{"compound": "mu-Nb6Fe7", "method": "DFT-PBE", "net magnetic moment [μB per atom]": 0.64}
{"compound": "chromium nickel selenide CrNiSe2", "space_group": "P-3m1", "system": "+1.6% axial strain in the [1-100] direction", "method": "DFT-r2SCAN", "net magnetic moment [μB per atom]": 0.50}
{"compound": "tantalum vanadium oxide TaVO5", "space_group": "Pnma", "method": "PBE+U", "net magnetic moment [μB per atom]": 0.00}
{"compound": "calcium iron aluminum oxide Ca2FeAl2O6", "space_group": "P1", "method": "DFT-r2SCAN", "net magnetic moment [μB per atom]": 0.34}
{"compound": "Cu3Si4O12", "space_group": "Im-3", "method": "r²SCAN+rVV10", "net magnetic moment [μB per atom]": 0.05}
{"compound": "iron nickel oxide FeNiO2", "space_group": "C2/m", "system": "+1% axial strain in the [010] direction", "method": "DFT-PBEsol", "net magnetic moment [μB per atom]": 0.00}
{"compound": "cubic SrVO3", "space_group": "Pm-3m", "system": "biaxially strained by +1.2% in the (110) plane", "method": "DFT-PBEsol", "net magnetic moment [μB per atom]": 0.00}
{"compound": "titanium cobalt silicide Ti2CoSi", "space_group": "F-43m", "system": "biaxially strained by +2% in the (001) plane", "method": "DFT (LDA)", "net magnetic moment [μB per atom]": 0.73}
{"compound": "molybdenum chromium oxide MoCr3O8", "space_group": "P2/m", "method": "LAK", "net magnetic moment [μB per atom]": 0.62}
{"compound": "SrCaTiMnO6", "space_group": "Pmmm", "system": "biaxially strained by -1.5% in the (001) plane", "method": "RPBE", "net magnetic moment [μB per atom]": 0.30}
{"compound": "vanadium(II) oxide", "space_group": "I4/mmm", "system": "+5.4% shear deformation between [110] and [001]", "method": "DFT-PBE", "net magnetic moment [μB per atom]": 0.00}
{"compound": "manganese platinum oxide Mn3PtO", "space_group": "P-4m2", "system": "+0.8% axial strain in the [110] direction", "method": "DFT-PBEsol", "remark": "doubtful: the cells may differ in a second way, such as a distortion that only some of them made, so their differences needn't come from the stated change", "net magnetic moment [μB per atom]": 0.05}
{"compound": "T′-Nd2CuO4", "space_group": "I4/mmm", "system": "-1% biaxial strain in the (001) plane", "method": "DFT-PBE", "net magnetic moment [μB per atom]": 0.81}
{"compound": "TiCo3Al2 intermetallic", "space_group": "P-3m1", "method": "DFT-r2SCAN", "net magnetic moment [μB per atom]": 0.17}
{"compound": "cobalt monoselenide", "space_group": "Cmcm", "system": "(001) in-plane biaxial strain of +2%, no out-of-plane cell relaxation", "method": "DFT-PBE", "net magnetic moment [μB per atom]": 0.00}
{"compound": "manganese mercury sulfide MnHg2S3", "space_group": "I-4m2", "method": "DFT-HSE06", "net magnetic moment [μB per atom]": 0.00}